V3Cr2Ru(101) slab (P4/mmm, #123), film thickness 5.5 Å by r²SCAN => N(E) within ~0.2 eV of E_F 0.929 states/eV per atom
WMn2Si (Fm-3m), (110) surface, 8.1 Å film by HISS => N(E) within ~0.2 eV of E_F 0.267 states/eV per atom, spin polarization P close to the Fermi level 24.60 %, max. atomic spin moment m_s 3.446 Bohr magnetons
Mg2InN (P63/mmc), (11-20) surface, 8.0 Å film by PBEsol (remark: doubtful) => N(E) within ~0.2 eV of E_F 0.285 states/eV per atom
CaRu2C2 (I4/mmm, #139) by TM => N(E) within ~0.2 eV of E_F 0.382 states/eV per atom
Mg2ZnSi (Amm2, #38) by BLYP => N(E) within ~0.2 eV of E_F 0.280 states/eV per atom, average v_F 8.596 10⁵ m/s
Ti4AgZn(110) slab (P4/mmm, #123), film thickness 4.2 Å by r²SCAN+SOC => N(E) within ~0.2 eV of E_F 1.361 states/eV per atom
Nb4VC5(110) slab (C2/m, #12), film thickness 8.8 Å by PBEsol => N(E) within ~0.2 eV of E_F 0.450 states/eV per atom
Ni2AuGa, slab model of the (100) surface, ca. 9 Å thick, in the ordered crystal's own setting, outermost Ni sites occupied by Pd by optB88-vdW => N(E) within ~0.2 eV of E_F 0.469 states/eV per atom